Simulation summary

With DFT (PBEsol), we obtain for hexagonal LiO (+1.5% biaxial strain in the (0001) plane) a frequency of the lowest Γ-point optical mode (negative values denote imaginary frequencies) of 132.5 cm⁻¹, an average electronic part of the relative permittivity of 3.195, a direction-averaged n(0) of 1.787 and an extraordinary minus ordinary refractive index of 0.322.